[DFT (r2SCAN)] HfNiGa2 in I4mm: Ga 4p orbital occupancy per atom = 2.3, occupied Ga 4p band centre relative to EF = -4.05 eV
[r2SCAN+U] silver copper palladium fluoride (AgCu2PdF8) in C2/m: F 2p orbital occupancy per atom = 5.7, occupied F 2p band centre relative to EF = -4.17 eV
[DFT (r2SCAN)] indium tantalum sulfide (InTa2S4) in Imm2: In 5s orbital occupancy per atom = 1.7, occupied In 5s band centre relative to EF = -3.60 eV, In 5p orbital occupancy per atom = 1.1, Ta 5d orbital occupancy per atom = 3.9, S 3p orbital occupancy per atom = 4.5, occupied S 3p band centre relative to EF = -3.78 eV
[DFT (r2SCAN)] Y3Ru4Ge13 in Pm-3n: Ge 4p orbital occupancy per atom = 2.6, occupied Ge 4p band centre relative to EF = -3.31 eV
[DFT (r2SCAN)] sodium tetrahydroxozincate(II) in P2_1/c: Zn 3d orbital occupancy per atom = 9.9, DOS-weighted average of E − E_VBM over occupied Zn 3d states = -3.69 eV, O 2p orbital occupancy per atom = 5.2, DOS-weighted average of E − E_VBM over occupied O 2p states = -2.19 eV, H 1s orbital occupancy per atom = 0.3, DOS-weighted average of E − E_VBM over occupied H 1s states = -5.06 eV
[DFT (r2SCAN)] YPaN2Te in I4mm: Y 4d orbital occupancy per atom = 1.5, DOS-weighted average of E − E_VBM over occupied Y 4d states = -2.81 eV, Pa 6d orbital occupancy per atom = 2.2, DOS-weighted average of E − E_VBM over occupied Pa 6d states = -3.62 eV, Pa 5f orbital occupancy per atom = 1.6, DOS-weighted average of E − E_VBM over occupied Pa 5f states = -1.97 eV
[DFT (r2SCAN)] BaIr2GeP in I4mm: Ge 4p orbital occupancy per atom = 3.1, occupied Ge 4p band centre relative to EF = -3.76 eV, P 3p orbital occupancy per atom = 3.7, occupied P 3p band centre relative to EF = -5.14 eV
[DFT (r2SCAN)] calcium lutetium sulfide (CaLu2S4) in Pnma: Lu 5d orbital occupancy per atom = 1.8, Lu 4f orbital occupancy per atom = 14, DOS-weighted average of E − E_VBM over occupied Lu 4f states = -3.94 eV, S 3p orbital occupancy per atom = 4.9, DOS-weighted average of E − E_VBM over occupied S 3p states = -2.11 eV
[DFT (r2SCAN)] hafnium aluminum boride (Hf3AlB8) in P6/mmm: Hf 5d orbital occupancy per atom = 3.0, occupied Hf 5d band centre relative to EF = -3.98 eV, Al 3p orbital occupancy per atom = 1.4, occupied Al 3p band centre relative to EF = -8.15 eV, B 2p orbital occupancy per atom = 2.6, occupied B 2p band centre relative to EF = -5.20 eV
[DFT (r2SCAN)] Cu5AuGa2 in I4/mmm: Ga 4p orbital occupancy per atom = 2.7, occupied Ga 4p band centre relative to EF = -4.16 eV
[DFT (r2SCAN)] LaCuAu4In2 intermetallic in R-3m: La 5d orbital occupancy per atom = 2.1, occupied La 5d band centre relative to EF = -2.50 eV, La 4f orbital occupancy per atom = 0.2, occupied La 4f band centre relative to EF = -2.09 eV, Cu 3d orbital occupancy per atom = 9.8, occupied Cu 3d band centre relative to EF = -2.40 eV
[r2SCAN+rVV10] MgH2P2O6·4H2O in P-1: H 1s orbital occupancy per atom = 0.4, DOS-weighted average of E − E_VBM over occupied H 1s states = -6.98 eV, P 3p orbital occupancy per atom = 1.5, DOS-weighted average of E − E_VBM over occupied P 3p states = -5.36 eV, O 2p orbital occupancy per atom = 5.1, DOS-weighted average of E − E_VBM over occupied O 2p states = -3.31 eV
[r2SCAN+rVV10] C9H10N4O2S in P-1: C 2p orbital occupancy per atom = 2.7, DOS-weighted average of E − E_VBM over occupied C 2p states = -5.41 eV, H 1s orbital occupancy per atom = 0.6, DOS-weighted average of E − E_VBM over occupied H 1s states = -6.55 eV, O 2p orbital occupancy per atom = 4.4, DOS-weighted average of E − E_VBM over occupied O 2p states = -4.29 eV
[DFT (r2SCAN)] Ca5In2Ga2 in Cmce: Ga 4p orbital occupancy per atom = 3.0, occupied Ga 4p band centre relative to EF = -1.40 eV
[DFT (r2SCAN)] CaAgIn2 intermetallic in Cmcm: Ag 4d orbital occupancy per atom = 9.8, occupied Ag 4d band centre relative to EF = -5.36 eV, In 5s orbital occupancy per atom = 1.3, occupied In 5s band centre relative to EF = -5.70 eV, In 5p orbital occupancy per atom = 2.6, occupied In 5p band centre relative to EF = -2.59 eV
[DFT (r2SCAN)] Sr2CuZnO2Se2 in P3m1: Se 4p orbital occupancy per atom = 5.1, occupied Se 4p band centre relative to EF = -2.54 eV
[DFT (r2SCAN)] Hf3GeN in Cmcm: Hf 5d orbital occupancy per atom = 2.9, occupied Hf 5d band centre relative to EF = -2.55 eV, Ge 4s orbital occupancy per atom = 1.3, occupied Ge 4s band centre relative to EF = -9.39 eV, Ge 4p orbital occupancy per atom = 3.0, occupied Ge 4p band centre relative to EF = -3.22 eV
[r2SCAN+rVV10] RbNa2Tl3I6 in C2/m: Rb 4p orbital occupancy per atom = 6.0, DOS-weighted average of E − E_VBM over occupied Rb 4p states = -10.10 eV, Tl 6s orbital occupancy per atom = 2.0, DOS-weighted average of E − E_VBM over occupied Tl 6s states = -4.01 eV, Tl 6p orbital occupancy per atom = 0.9, I 5p orbital occupancy per atom = 5.5
[DFT (r2SCAN)] CeZnN2 in R-3m: Ce 5d orbital occupancy per atom = 1.6, DOS-weighted average of E − E_VBM over occupied Ce 5d states = -2.26 eV, Ce 4f orbital occupancy per atom = 0.9, DOS-weighted average of E − E_VBM over occupied Ce 4f states = -0.81 eV, Zn 3d orbital occupancy per atom = 9.9, DOS-weighted average of E − E_VBM over occupied Zn 3d states = -6.52 eV
[DFT (r2SCAN)] V2Ni9Ga intermetallic in P4/mmm: V 3d orbital occupancy per atom = 3.9, occupied V 3d band centre relative to EF = -3.03 eV, Ni 3d orbital occupancy per atom = 8.8, occupied Ni 3d band centre relative to EF = -2.46 eV, Ga 4s orbital occupancy per atom = 1.3, occupied Ga 4s band centre relative to EF = -7.79 eV
[DFT (r2SCAN)] La2CuSn3 intermetallic in Cm: Sn 5s orbital occupancy per atom = 1.4, occupied Sn 5s band centre relative to EF = -7.45 eV, Sn 5p orbital occupancy per atom = 2.7, occupied Sn 5p band centre relative to EF = -2.50 eV
[DFT (r2SCAN)] Pd8Cu2Ga intermetallic in C2/m: Pd 4d orbital occupancy per atom = 9.3, occupied Pd 4d band centre relative to EF = -2.61 eV, Cu 3d orbital occupancy per atom = 9.8, occupied Cu 3d band centre relative to EF = -2.03 eV, Ga 4s orbital occupancy per atom = 1.2, occupied Ga 4s band centre relative to EF = -6.98 eV
[r2SCAN+rVV10] rubidium bismuth sulfide (RbBi3S5) in Pnma: Rb 4p orbital occupancy per atom = 6.0, DOS-weighted average of E − E_VBM over occupied Rb 4p states = -10.43 eV, Bi 6s orbital occupancy per atom = 2.0, DOS-weighted average of E − E_VBM over occupied Bi 6s states = -9.81 eV, Bi 6p orbital occupancy per atom = 2.2, S 3p orbital occupancy per atom = 4.8
[DFT (r2SCAN)] Ac2Pd2Au intermetallic in Cmmm: Ac 6d orbital occupancy per atom = 2.1, occupied Ac 6d band centre relative to EF = -2.63 eV, Ac 5f orbital occupancy per atom = 0.4, occupied Ac 5f band centre relative to EF = -2.73 eV, Pd 4d orbital occupancy per atom = 9.2, occupied Pd 4d band centre relative to EF = -3.24 eV
[r2SCAN+U] zinc iron oxide (Zn3Fe2O7) in Cmc2_1: Zn 3d orbital occupancy per atom = 9.9, DOS-weighted average of E − E_VBM over occupied Zn 3d states = -4.64 eV, Fe 3d orbital occupancy per atom = 5.6, DOS-weighted average of E − E_VBM over occupied Fe 3d states = -5.74 eV, O 2p orbital occupancy per atom = 5.1, DOS-weighted average of E − E_VBM over occupied O 2p states = -3.00 eV
[DFT (r2SCAN)] Sc8Al2Sn in C2/m: Sc 3d orbital occupancy per atom = 1.9, occupied Sc 3d band centre relative to EF = -1.21 eV, Al 3p orbital occupancy per atom = 2.7, occupied Al 3p band centre relative to EF = -2.18 eV, Sn 5s orbital occupancy per atom = 1.4, occupied Sn 5s band centre relative to EF = -7.89 eV
[r2SCAN+rVV10] Cs2TcBrCl5 in I4mm: Cl 3p orbital occupancy per atom = 5.5, DOS-weighted average of E − E_VBM over occupied Cl 3p states = -1.93 eV
[r2SCAN+rVV10] Cs3Cd2Br2Cl5 in I4/mmm: Cl 3p orbital occupancy per atom = 5.7, DOS-weighted average of E − E_VBM over occupied Cl 3p states = -1.31 eV
[DFT (r2SCAN)] Y3Mg3Ir2Pd in P-62m: Y 4d orbital occupancy per atom = 2.2, occupied Y 4d band centre relative to EF = -2.47 eV, Ir 5d orbital occupancy per atom = 8.4, occupied Ir 5d band centre relative to EF = -2.44 eV, Pd 4d orbital occupancy per atom = 9.6, occupied Pd 4d band centre relative to EF = -3.56 eV
[r2SCAN+rVV10] Ba6AsPo2I3 in C2/m: Po 6p orbital occupancy per atom = 5.4, occupied Po 6p band centre relative to EF = -3.39 eV, I 5p orbital occupancy per atom = 5.7, occupied I 5p band centre relative to EF = -5.54 eV
[DFT (r2SCAN)] VNiPd6 intermetallic in P4/mmm: V 3d orbital occupancy per atom = 3.6, occupied V 3d band centre relative to EF = -2.08 eV, Ni 3d orbital occupancy per atom = 8.6, occupied Ni 3d band centre relative to EF = -2.41 eV, Pd 4d orbital occupancy per atom = 9.3, occupied Pd 4d band centre relative to EF = -2.96 eV
[DFT (r2SCAN)] sodium bismuth palladium fluoride (NaBiPd2F8) in I422: F 2p orbital occupancy per atom = 5.6, DOS-weighted average of E − E_VBM over occupied F 2p states = -4.59 eV